* NaAlSn2O6 (R3): MACE-MPA-0 (machine-learned potential) elastic stiffness constant C44 80.82 GPa, highest zone-center phonon frequency of the computed cell 699.2 cm^-1, Poisson's ratio (Voigt–Reuss–Hill average) 0.266, speed of sound (longitudinal, polycrystalline) 6.789 km s⁻¹, S-wave velocity of the polycrystalline material 3.836 km s⁻¹, Debye temperature from elastic wave velocities 561.3 K
* ordered CdS0.5Se0.25Te0.25 (I-42m): Stillinger-Weber (force field) elastic stiffness constant C44 36.32 GPa, Poisson's ratio (Voigt–Reuss–Hill average) 0.256, speed of sound (longitudinal, polycrystalline) 4.216 km s⁻¹, S-wave velocity of the polycrystalline material 2.416 km s⁻¹, Debye temperature from elastic wave velocities 264.2 K
* In4BSb5 (R3m): SevenNet-0 (machine-learned potential) elastic stiffness constant C44 10.12 GPa, Poisson's ratio (Voigt–Reuss–Hill average) 0.387, estimated Vickers hardness (empirical correlation) 1.337 GPa, speed of sound (longitudinal, polycrystalline) 2.955 km s⁻¹, S-wave velocity of the polycrystalline material 1.270 km s⁻¹, Debye temperature from elastic wave velocities 133.7 K
* ScHfAu4 (P4/mmm): PET-MAD-S 1.6 (machine-learned potential) elastic stiffness constant C44 51.31 GPa, Poisson's ratio (Voigt–Reuss–Hill average) 0.352
* MgHgS2 (P3m1): SevenNet-0 (machine-learned potential) elastic stiffness constant C44 14.46 GPa, Poisson's ratio (Voigt–Reuss–Hill average) 0.357, speed of sound (longitudinal, polycrystalline) 3.836 km s⁻¹, S-wave velocity of the polycrystalline material 1.808 km s⁻¹, Debye temperature from elastic wave velocities 207.0 K
* Mg2NaAlTe4 (I-42m): PET-OMAD-S (machine-learned potential) elastic stiffness constant C44 13.34 GPa, Poisson's ratio (Voigt–Reuss–Hill average) 0.365, speed of sound (longitudinal, polycrystalline) 3.370 km s⁻¹, S-wave velocity of the polycrystalline material 1.553 km s⁻¹, Debye temperature from elastic wave velocities 161.4 K
* Ba5Ga (P4/mmm): MACE-MPA-0 (machine-learned potential) elastic stiffness constant C44 7.24 GPa, Poisson's ratio (Voigt–Reuss–Hill average) 0.259, speed of sound (longitudinal, polycrystalline) 2.423 km s⁻¹, S-wave velocity of the polycrystalline material 1.381 km s⁻¹, Debye temperature from elastic wave velocities 121.8 K
* Hf2Sn2SeS (P4mm): N12 elastic stiffness constant C44 14.29 GPa, Poisson's ratio (Voigt–Reuss–Hill average) 0.349, speed of sound (longitudinal, polycrystalline) 4.093 km s⁻¹, S-wave velocity of the polycrystalline material 1.969 km s⁻¹, Debye temperature from elastic wave velocities 242.5 K